DFT results

According to r2SCAN, orthorhombic barium vanadium sulfide (Cmc2_1) has an electron effective mass of 4.10 m₀.

At the r2SCAN level, tetragonal Au1 Pd9 Sn2 (P4/mmm) shows an average volume per atom of 15.9 Å^3/atom.

According to r2SCAN, monoclinic Au2 Cu1 Sn4 (C2/m) has a volume-specific absorption cross-section σ_abs/V of a small sphere in H₂O (400–700 nm) of 11 μm²/μm³ and a volume-specific absorption cross-section σ_abs/V of a small sphere in H₂O (700–1350 nm) of 2.4 μm²/μm³.

According to r²SCAN+rVV10, SnTe3 (Cmcm) has a spectral reflectance R(λ) at 450 nm of 61 %, a spectral reflectance R(λ) at 550 nm of 64 %, a spectral reflectance R(λ) at 633 nm of 62 % and a spectral reflectance R(λ) at 650 nm of 62 %.

At the r²SCAN shifted to the HSE06 gap level, La5Re2O12 (C2/m) shows a long-wavelength refractive index of 2.48, an electronic part of the relative permittivity (ε_el) of 6.17, a RI at 589 nm of 2.15, an optical birefringence (λ → ∞) of 0.898, a birefringence (λ = 589 nm) of 0.160 and an E_onset (direct absorption, α = 1/μm) of 1.24 eV.

According to r²SCAN+rVV10, CaLaTe2 (P4/mmm) has a maximum ρλ over the transport axes of 25.2 ×10⁻¹⁶ Ω m².

According to HSE06, cubic Fe4 Ni4 Pd1 S8 (F-43m) has a calculated electronic band gap of 0.00 eV.

At the r²SCAN+U shifted to the HSE06 gap level, triclinic Cr1 Mn1 O3 (P-1) shows an E_onset (direct absorption, α = 1/μm) of 2.89 eV, a calculated absorption onset relative to the band gap of 0.17 eV, an E_onset (direct absorption, α = 10/μm) of 2.95 eV, a direct optical absorption coefficient α at λ = 589 nm of 0.00 per μm and a theoretical maximum power conversion efficiency of a 0.5 μm thick solar cell from direct absorption of 5.5 %.